{"formula": "alpha-quartz SiO2", "case": "(Al_Si–Al_Si) defect complex, most favourable atomic arrangement for each defect charge", "xc": "DFT-r2SCAN", "remark": "not checked against measurements", "relaxation volume of the defect with charge 0 [Å^3]": 22.0, "strain derivative of the formation energy in charge state 0 under tensile biaxial strain in the (001) plane [meV/%]": -141, "strain sensitivity of the defect formation energy under [100] uniaxial tensile stress, signed minimum over orientations (q = 0) [meV/%]": -81, "strain derivative of the defect formation energy for uniaxial stress along [100] (tensile strain positive), charge state 0, maximum over defect orientations [meV/%]": -15}
{"formula": "Si–C cleavage reaction of SiF3-C(SiH3)3 (a cluster modeling SiC or SiCO) with HF in water", "case": "extra explicit waters: 3, etchant: 1 M, mechanism: associative", "xc": "ωB97M-V/SMD//B3LYP-D4", "remark": "this method missed its lab check", "electronic energy change on forming the reactant complex from the isolated reactants [kJ/mol]": -19.5, "Eel(TS1) − Eel(separated reactants) for Si–F bond formation with H transfer [kJ/mol]": -15.2, "ΔE_elec of the intermediate (adduct) vs. separated reactants [kJ/mol]": -53.0, "relative electronic energy of transition state 2 (Si-C scission and H transfer, separated reactants as zero) [kJ/mol]": 81.2, "ΔEel(separated reactants → product complex) [kJ/mol]": -126.2}
{"formula": "SrTiO3 in the cubic Pm-3m structure with 2.08% of the O atoms replaced by H (1.0×10²¹ cm⁻³)", "case": "periodic neutral impurities, r2SCAN lattice of the undoped host, spin-orbit coupling neglected", "xc": "HSE06 on r2SCAN geometries", "remark": "not checked against measurements", "number of free electrons per dopant atom": 1, "theoretical bandgap of the undoped material [eV]": 3.306}
{"formula": "TaN", "sg": "P-6m2", "case": "vacancy-mediated Rh diffusion, Ta sublattice, paired with V_Ta, rich limits at the elemental references or the onset of spontaneous vacancy formation, other compounds not considered", "xc": "RPBE on r2SCAN geometries", "remark": "the same calculation in r2SCAN missed its lab check; diffusion in real samples may be far faster", "Q with thermal equilibrium vacancies (Ta-rich limit) [eV]": 5.56, "Q with thermal equilibrium vacancies (N-rich limit) [eV]": 3.67}
{"formula": "bare Ge(100), with buckled dimers (p(2×2))", "case": "N atom (bonded to H and 2 Si, and to Ge of the surface) of intact adsorbed SiMe3(NHSiMe3), coverage 0.78 per nm²", "xc": "r2SCAN ΔSCF on r2SCAN+rVV10 geometries", "remark": "its lab check passed, but had no case like this", "N 1s binding energy (referenced to the vacuum level of the adsorbate-free surface, calibrated to one measured line) [eV]": 403.79}
{"formula": "orthorhombic Pmc2₁ MgZnO2 with W at 2.6×10²¹ cm⁻³ on 12.5% of Mg sites", "case": "periodically doped ordered alloy, neutral impurities, r2SCAN cell parameters from before doping, excluding SOC", "xc": "DFT-r2SCAN", "remark": "not checked against measurements; the host is distorted throughout the cell; the conduction band edge is ill-defined", "majority-spin energy shift due to doping of the lowest-lying state of the split conduction band bottom [eV]": -1.336, "majority-spin spectral weight of the lowest CBM sublevel [%]": 46, "doping-induced shift of the second-lowest sublevel of the split conduction band edge (majority spin) [eV]": 0.972, "spectral weight of the second-lowest level into which the conduction band edge splits, majority spin [%]": 43}
{"formula": "antimonselite (Sb2Se3)", "case": "Te_Se defect, at the 4c position, 3 × Sb at ⟨d⟩ = 2.87 Å", "xc": "r2SCAN+rVV10", "Q_Bader(Te), q = +2 [e]": 0.02, "Q_Bader(Te), q = 0 [e]": -0.41}
{"formula": "β-Ga2O3", "case": "(S_O–Fe_Ga) defect complex, charge 0, spin 5/2, on the O site with 3 Ga at a mean 1.91 Å and the Ga site with 6 O at a mean 2.00 Å, about C1 symmetry, nucleus: O with 2 Ga at 1.83 to 1.93 Å and 1 Fe at 1.97 Å, 1.97 Å from the atom with the most spin", "xc": "DD-PBE0 on HSE06 geometries", "isotropic hyperfine parameter a for ¹⁷O [MHz]": -15.1, "uniaxial hyperfine constant b of the oxygen-17 nucleus (A∥ = a + 2b) [MHz]": -2.73, "oxygen-17 quadrupole coupling constant (QCC) [MHz]": 4.40, "Voronoi spin population of the atom [electrons]": 0.133}
{"formula": "PdSi", "sg": "Pnma", "case": "(001) cleavage, MnP structure type (b < a < c), stepped cut, surface cell 6.56 × 6.56 Å, γ = 116°", "xc": "DFT-r2SCAN", "remark": "not checked against measurements", "relaxed cleavage energy (sum over both faces, most stable structure found in r2SCAN) [J m⁻²]": 2.62}
{"formula": "galena (PbS)", "sg": "Fm-3m", "case": "N_S defect", "xc": "r2SCAN+rVV10 with HSE06 band edges", "remark": "this method missed its lab check", "maximum stable charge state, q_max [e]": 0.00, "lowest stable defect charge state [e]": -1}
{"formula": "In-Zn-O in the amorphous phase (In:Zn at. ratio 1:1)", "case": "In atom (bonded to 5 O at 2.07 to 2.20 Å), quenched structure 5, no defects", "xc": "r2SCAN with semicore states", "remark": "such values missed their lab check, which had only other elements; a learned potential made the glass", "¹¹⁵In quadrupolar coupling constant C_Q [MHz]": -91}
{"formula": "HfZrO4", "sg": "Pc", "case": "(W_Hf–Sr_Hf) defect complex, polar orthorhombic phase, Hf and Zr in alternate (001) planes, charge +1, spin 1/2, about C1 symmetry, nucleus: Sr with 8 O at 2.31 to 3.04 Å, part of the defect, 2.32 Å from the atom with the most spin", "xc": "DD-PBE0 on HSE06 geometries", "remark": "this charge is never the stable one; the isotropic part lacks core polarization", "a_iso(⁸⁷Sr) [MHz]": -18.9, "⁸⁷Sr anisotropic hyperfine coupling b (A∥ = a + 2b) [MHz]": -6.90}
{"formula": "gaseous Zr(GeH3)(NMe2)3⁻", "case": "doublet, anion of: tris(dimethylamido)(germyl)zirconium", "xc": "ωB97X-D3(BJ)", "lowest spin population (Hirshfeld) on an individual dimethylamide ligand": 0.03, "max. Hirshfeld spin on one NMe2 ligand": 0.07}
{"formula": "AlN(10-10) passivated by one NH2 on each outermost Al and one H on each outermost N, after replacing 4.3 NH2 per nm² by Br", "case": "reaction NH2(surface) + HBr(g) → Br(surface) + NH3(g), 0.93 nm² surface cell", "xc": "r2SCAN+rVV10", "remark": "not checked against measurements", "mean reaction energy between zero coverage and this coverage [eV]": -0.86, "average reaction energy from 2.2 per nm² to this coverage [eV]": -0.78}
{"formula": "a-In–Ga–Zn–O with cation ratio In:Ga:Zn = 2:1:2", "case": "O vacancy (charge 0)", "xc": "DFT-r2SCAN", "remark": "not checked against measurements; a learned potential made the glass; with the core hole its sign may differ; some sites may ionize in a larger cell; some sites include a lasting rearrangement of the glass", "defect-induced change in the average initial-state 1s binding energy of the same oxygen atoms within 4 Å of the defect (mean across 27 sites) [eV]": 0.00, "initial-state ΔEB(O 1s) (mean for the defect's O neighbors within 4 Å, referenced to the same atoms in the defect-free cell, lowest of 27 sites) [eV]": -0.16, "defect-induced change in the average initial-state 1s binding energy of the same oxygen atoms within 4 Å of the defect (maximum across 27 sites) [eV]": 0.17, "scatter (1σ) of the initial-state O 1s binding-energy shift among 27 sites, each averaged over the O within 4 Å of the defect, relative to the same atoms without it [eV]": 0.09}
{"formula": "alpha-GaN", "case": "(Mn_Ga–Be_Ga) defect complex, charge +1, spin 1, about Cs symmetry, nucleus: Ga with 4 N at 1.93 to 2.01 Å, 3.2 Å from the atom with the most spin, mean of 2 alike", "xc": "DFT-HSE06", "remark": "the isotropic part lacks core polarization", "⁶⁹Ga A-tensor eigenvalue of least magnitude [MHz]": 20.0, "middle principal value of A(⁶⁹Ga) by magnitude [MHz]": 20.2, "principal value of A(⁶⁹Ga) with the greatest magnitude [MHz]": 25.7}